Simulation summary

According to HSE06, the N-N pair (N(O)–N(O)) in θ-aluminium oxide [#12] (charge +1, spin 1/2, on the O site with 3 Al at a mean 1.79 Å and the O site with 3 Al at a mean 1.79 Å, about C2h symmetry, nucleus: Al with 4 O at 1.75 to 1.80 Å, 4.56 Å from the atom with the most spin, mean of 4 alike) (remark: this charge is never the stable one; the isotropic part lacks core polarization) has an isotropic component of the aluminum-27 hyperfine interaction of 1.39 MHz and an axial part b of the aluminum-27 hyperfine interaction (A∥ = A_iso + 2b) of 0.34 MHz.